Calculated properties

| compound | method | remark | activation energy for adatom hopping on the upper terrace [eV] | migration barrier along the step bottom, by hopping [eV] | E_hop for descent over the step (from the upper edge) [eV] | saddle-point energy for hopping down the step relative to the terrace-diffusion saddle point [eV] | activation energy for step descent via the exchange mechanism, starting at the upper edge [eV] | ΔE_ES for the exchange mechanism, E_TS(descent) − E_TS(terrace) [eV] |
|---|---|---|---|---|---|---|---|---|
| one adsorbed nickel atom at a step with a triangular microfacet (B type) on the (111) surface of rhodium | DFT-PBEsol | the same calculation in r2SCAN+rVV10 missed its lab check on barriers | 0.174 | 0.554 | 0.585 | 0.443 | 0.508 | 0.366 |
| single Ni adatom at an A step (with a square microfacet) of Pt(111) | RPBE | the same calculation in r2SCAN+rVV10 missed its lab check on barriers | 0.221 | 0.664 | 0.410 | 0.114 | 0.382 | 0.086 |